Pu2B3C2 (space group Cmmm) was studied in DFT (r2SCAN), where its density equals 10.48 g/cm³, its energy above competing phases equals 46 meV/atom, its cohesive energy equals 6.20 eV/atom and its states at Fermi level equals 0.52 per eV per atom. Within DFT (r2SCAN), a (10-14) slab of Li3Mg5PbBi3 (space group R3m) is found to have a surface energy of 0.44 J/m². Within r2SCAN+rVV10, LiLaBi2 (space group P4/nmm) is found to have an energy of formation of -0.90 eV per atom. Within G0W0 with the Bethe-Salpeter equation (from r2SCAN), C2H6N4S2 (space group C2/c) (remark: estimated for the indirect exciton, with the direct one at 4.28 eV) is found to have a calculated optical gap by G0W0 and the Bethe-Salpeter equation of 4.13 eV. Within r2SCAN+rVV10, CaBi2Te4 (space group R-3m) is found to have a net moment of 0.00 μB per atom. Within DFT (r2SCAN), Fe6Co (space group R-3m) is found to have a density of 8.13 g/cm³, an energy above competing phases of 7 meV/atom, a cohesive energy of 4.74 eV/atom and a states at Fermi level of 0.59 per eV per atom. Within hybrid DFT (HSE06), a neutral vacancy on the O sublattice in ZnGaAlO4 (space group Imma) is found to have a change of the net moment by a vacancy of 0.00 μB. Within DFT (r2SCAN), a neutral vacancy on the Co sublattice in Fe3Co4Al (space group Im-3m) is found to have a change of the net moment by a vacancy of -2.67 μB. Within r2SCAN+rVV10, Mg2TeSe (space group R3m) is found to have a least principal strain coefficient in a field along the polar axis of -2.3 pC/N, a largest coupling of a shear thickness vibration of 2.5 %, a largest transverse coefficient e31,f of a clamped film of 0.20 C/m² and a largest harvesting figure e31,f²/ε of 0.6 GPa. Within r2SCAN+rVV10, interstitial Se in In2Te (space group P-3m1) is found to have a volume that one added Se atom takes up of 51.8 Å³ and a change of the cell's net moment with one Se atom added of 0.00 μB. GdRh3B (space group Pm-3m) was studied in DFT (r2SCAN), where its density equals 10.74 g/cm³, its energy above competing phases equals -51 meV/atom, its cohesive energy equals 6.10 eV/atom and its states at Fermi level equals 0.44 per eV per atom. Within r2SCAN+rVV10, AgSnTe2 (space group R-3m) is found to have a density of 7.35 g/cm³, an energy above competing phases of -26 meV/atom, a cohesive energy of 3.12 eV/atom and a states at Fermi level of 0.22 per eV per atom. Ta5Ni4P4 (space group I4/m) was studied in DFT (r2SCAN), where its elongation of the equilibrium shape equals 1.03, its flatness of the equilibrium shape equals 1, its share of the equilibrium shape on its main form of face equals 24 %, its mean surface energy of the equilibrium shape equals 2.21 J/m², its formation energy of a 5 nm particle equals -0.615 eV per atom and its sphericity of the equilibrium shape equals 0.96. Within G0W0 with the Bethe-Salpeter equation (from r2SCAN), Ti3Sn2O10 (space group Cmm2) is found to have a calculated optical gap by G0W0 and the Bethe-Salpeter equation of 3.24 eV, an energy of the lowest direct exciton by G0W0 and the Bethe-Salpeter equation of 3.24 eV and a calculated binding energy of the exciton that the optical gap counts of 0.35 eV. Within DFT (r2SCAN), Sc4CuS2 (space group Cmcm) is found to have a bulk modulus of 91 GPa. KTlO (space group C2/m) was studied in r2SCAN+rVV10, where its bulk modulus equals 28 GPa. Within DFT (r2SCAN), the (110) surface of CaZrPd2 (space group P4/mmm) is found to have a work function of 3.29 eV. The (110) surface of MgHgZn2S4 (space group I-42m) was studied in DFT (r2SCAN), where its surface energy equals 0.49 J/m². Within a learned potential (on structures that it relaxed and DFT didn't), scheelite-type YAsO4 (ion: H, by: interstitial, directions: 3) is found to have a migration barrier for interstitial H in all three directions, by a learned potential of 0.541 eV. Ta3Nb2Re (space group Cmmm) was studied in DFT (r2SCAN), where its bulk modulus equals 217 GPa. CoB (space group Pnma) was studied in DFT (r2SCAN), where its shear modulus equals 164 GPa and its Young's modulus equals 422 GPa. Within r2SCAN, harmonic, InO (space group I4/mmm) is found to have a lowest optical phonon at Γ (negative if imaginary) by r2SCAN of 136 cm⁻¹, a highest phonon at Γ without the LO shift by r2SCAN of 529 cm⁻¹, a lowest phonon among the waves that double the cell (negative if imaginary) by r2SCAN of 46 cm⁻¹, a most imaginary phonon (negative, or 0 if there is none) by r2SCAN of 0 cm⁻¹, a top of the phonon spectrum by r2SCAN of 590 cm⁻¹ and a mean phonon frequency by r2SCAN of 281 cm⁻¹. Within DFT (PBEsol), LiCr2B6 (space group P6/mmm) is found to have a bulk modulus of 226 GPa. Within r2SCAN+rVV10, against HSE06's band edges, substitutional Sn on the Te site in HgBeTe2 (space group I-42d) is found to have a defect's donor level, below the conduction-band bottom of 1.52 eV, a defect's acceptor level, above the valence-band top of 0.53 eV and a defect's deepest level, from the nearer band edge of 0.95 eV. Within r2SCAN+rVV10, Be2Ge2As3P (space group C2) is found to have a volume of 19.0 Å³ per atom. A (010) slab of Cu2MgSiSeS3 (space group Pmn21) was studied in DFT (r2SCAN) (remark: on (010), next to Cu), where its barrier to splitting gaseous CH4 in r2SCAN equals 2.15 eV, its barrier to splitting adsorbed CH4 in r2SCAN equals 2.25 eV and its transition-state energy for splitting CH4 in r2SCAN equals 2.15 eV. Within the study of doping limits (r2SCAN, against HSE06's band edges), Cu2ZnSnSe2S2 (space group C2) is found to have a n-type doping limit below the conduction-band bottom of 0.307 eV and a p-type doping limit above the valence-band top of 0.06 eV. Sc16ZrGe15O56 (space group R-3m) was studied in hybrid DFT (HSE06), where its calculated band gap with spin-orbit coupling equals 5.48 eV. Interstitial Cu in monoclinic Ga2S3 (space group Cc) was studied in DFT (r2SCAN), where its volume that one added Cu atom takes up equals 11.1 Å³ and its change of the cell's net moment with one Cu atom added equals 0.00 μB. A (001) slab of ZrTa2C2 (space group Immm) was studied in DFT (r2SCAN), where its surface energy equals 2.78 J/m². Within the study of a defect (r2SCAN, against HSE06's band edges), O vacancy in GaAl3O6 (space group P-1) is found to have a mid-gap formation energy of an O vacancy at the oxygen-poor limit of 2.04 eV. Ag3Hg2Ga3Te8 (space group P-4) was studied in hybrid DFT (HSE06), where its calculated least direct gap equals 0.81 eV and its calculated band gap with spin-orbit coupling equals 0.56 eV.